Computed values

At the HSE06 on r2SCAN geometries level, tin on an aluminum site at an I1-type (0001) stacking fault in AlN [P6₃mc] (charge +1) (remark: not checked against measurements) shows a dopant segregation energy at the site closest to the fault plane, taken from the side of the polar fault with the lower dopant energy, negative values meaning segregation is favored of -0.001 eV and a dopant segregation energy at the most favorable site near the fault, taken from the side of the polar fault with the lower dopant energy, negative values meaning segregation is favored of -0.003 eV.